Simulation summary

karrooite (MgTi₂O₅), (100) surface plane, MgTi₂O₅-terminated, with MgTi₂O₅ beneath, from the bulk band edges; DFT (r2SCAN); ionization potential (IP) 7.00 eV
4H-SiC (P6₃mc), defect pair of a vanadium atom occupying a Si lattice site and a C-site vacancy; DFT (r2SCAN); ΔE relative to the closest pair (lowest found, q = +1, d = 3.61 Å) 1.88 eV; ΔE relative to the closest pair (lowest found, q = +1, d = 3.62 Å) 1.83 eV
CdGeAsP (Cc), (010) surface plane, P-terminated, with Ge beneath; DFT (r2SCAN); calculated energy gap at the surface 0.65 eV
Cu₂InGaS₄ (I-4), Si_Ga; hybrid DFT (HSE06); (0/+) level relative to the valence band maximum 1.65 eV; (0/+) level's depth below the conduction band minimum 0.02 eV
La₂SnS₅ (Pbam), (010) surface plane, terminated by a half-occupied layer of SnS, with S beneath; DFT (r2SCAN); mean in-plane tensile surface stress 0.5 N/m
Cs₂GeSe₃ (C2/m), (001) surface plane, terminated by a half-occupied layer of Se, with CsGe beneath; r²SCAN+rVV10; surface energy per unit area 0.37 J/m²
NdBi (Fm-3m), (111) surface, ending in half a plane of Bi over Nd; r²SCAN+rVV10; work function φ 4.74 eV
zircon-type ZrSiO₄, Ta hopping between interstitial positions, q=+5; hybrid DFT (HSE06); energy barrier for migration along [0 0 1] 1.71 eV